First-principles data

When NbO2 (I41/amd) is calculated with PBE (remark: doubtful: it includes the strain energy of another functional's geometry), the total energy with respect to the rutile-type structure is 4.40 meV per atom. We ran LDA on fluorite O2Ti and found that its total energy with respect to the rutile-type structure is 205.3 meV per atom. We ran rSCAN on tetragonal GeO2 (starting from orthorhombic Pnnm) (remark: doubtful: it includes the strain energy of another functional's geometry) and found that its total energy with respect to the rutile-type structure is -0.03 meV per atom. We ran r2SCAN on cubic ZnF2 (zinc fluoride) (Fm-3m) and found that its total energy with respect to the rutile-type structure is 123.0 meV per atom. We ran r2SCAN on β-O2Pt and found that its total energy with respect to the rutile-type structure is -40.47 meV per atom.